Calculated properties

At the r2SCAN+rVV10 level, tetragonal magnesium hydride shows an E_form of -0.3 eV/atom. Experimentally, MgH2 (P42/mnm) has a formation enthalpy of -74 kJ/mol (from hydrogen-saturated metal and H2 gas, van't Hoff plot). At the r2SCAN+rVV10 level, rhombohedral Tl2SrSe2 (R-3m) shows an E_form of -1.2 eV/atom. At the r²SCAN level, trigonal LaAuGeH (P-3m1) shows an average volume per atom of 18 Å^3/atom. At the r²SCAN level, orthorhombic ZrZnGaAl (Pmmm) shows a room-temperature resistivity of 7 μΩ cm.